Calculated properties

PBEsol predicts that KLi7O4 in P-43m (remark: doubtful: the cell and its end members may not have kept one structure) has an energy of mixing from Li2O and K2O in the Fm-3m structure of 207.6 meV/atom.